DFT results

Al2HgSb2Te [Imm2, No. 44]
functional: HSE06 with spin-orbit coupling
HSE06 k-linear spin-splitting coefficient at the VBM: 0.63 eV Å
CBM k-linear spin-splitting strength (HSE06+SOC): 0.60 eV Å
HSE06-calculated overall uniaxial share of spin polarisation at the conduction band edge: 68 %
difference between the minimum direct gap and the fundamental gap (HSE06+SOC): 0.00 eV
overall uniaxial spin fraction at the valence band maximum in HSE06: 84 %
valley splitting at the valence band maximum (HSE06): 0.000 meV